Calculations on oxygen vacancy near the a-La$_2$O$_3$/a-SiO$_2$ interface (6.1 Å from interface 1 in a-La$_2$O$_3$, coordinated by 4 La) with DFT-r2SCAN (remark: one site in one model; the glass itself may hold the carrier; a lower electronic state wasn't relaxed; includes a wider rearrangement of the stack; the same calculation in HSE06 missed its lab check) yield a transition level above valence band of amorphous La2O3 (0/-1) of 3.20 eV.